Computed values

InSb<sub>3</sub>Se<sub>6</sub>(0 1 0) surface (P2<sub>1</sub>/m), 6.1 Å thin film
functional: DFT-HSE06
remark: doubtful
theoretical smallest valence-to-conduction band gap at the same k-point: 0.731 eV

Pb<sub>3</sub>SnS<sub>4</sub> (C2/m)
functional: MACE-MPA-0 (machine-learned potential)
formation enthalpy: -0.51 eV per atom